Task: estimate the r2SCAN result for the recoil ejection of H from the surface of p(2×2)-reconstructed Si(100) slab (initially adsorbate-free, tilted dimers) with HBr added at an areal density of 3.4 nm⁻² (kick along the outward normal to the H atom, which has 1 H-Si bond to the surface and lies 0.62 Å below the highest atom, 1.18 nm² cell at 0 K).
Answer: initial length of the H–Si bond to the surface 1.49 Å and net Bader charge of the kicked hydrogen atom prior to recoil -0.59 e